First-principles data

compound & symmetry & functional & remark & result \\
\hline
(11$\bar{2}$2)-oriented Ca$_3$Ge$_2$Mg$_6$Si$_3$ surface & P6$_3$/m, No. 176 & r²SCAN & may be polar & surface energy 0.95 J/m2 \\
As$_2$CdMgZn & P2$_1$/m, No. 11 & r2SCAN+rVV10 & - & density 5.73 g/cm³; energy above competing phases 26 meV/atom; cohesive energy 2.56 eV/atom \\